Calculated properties

As at the Σ9 (114)[1-10] symmetric tilt grain boundary in bcc Mo, most stable interstitial site, one solute atom per 0.84 nm²; r²SCAN (remark: this method missed its lab check); E_seg vs. substitutional solute in bulk Mo (E_seg < 0: segregation favored): -0.95 eV